Within HISS+SOC, a (101)-oriented ScTe4 surface in #124 (9.7 Å film) is found to have a computed minimum direct band gap of 1.169 eV.
a (11-20)-oriented Au2ScYGe2 surface in #156 (8.7 Å film) was studied in r2SCAN, where its valence band maximum below the vacuum level equals 4.0 eV.
Within r2SCAN+SOC, Au2YMg in #194 is found to have a DOS within ~0.4 eV of EF of 0.488 states/eV per atom.
a (111)-oriented Pt3O4 surface in #223 (4.8 Å film) was studied in r2SCAN, where its surface energy σ equals 1.9 J m-2.